At the a mean-field microkinetic model on optB88-vdW//rev-vdW-DF2 (worse than guessing on published processes) level, thermal ALD growth of molybdenum on the Mo(111) surface from sequential pulses of Mo((CH$_{3}$)$_{3}$CN)2(N(CH$_{3}$)$_{2}$)2 and then CH$_{3}$OH (doses: 10 Pa for 2 s then 100 Pa for 10 s, with 5 s purges) (remark: this model missed its lab check; the model has no sink for the precursor's carbon, so any that stays limits growth; no growth of Mo, with solid C favoured; that may be false, as this functional puts deposition too far uphill) shows a net growth per cycle (GPC) of Mo at 100 °C of 0.00 atoms/nm², a net growth per cycle (GPC) of Mo at 200 °C of 0.00 atoms/nm², a net growth per cycle (GPC) of Mo at 300 °C of 0.00 atoms/nm² and a net growth per cycle (GPC) of Mo at 400 °C of 0.00 atoms/nm².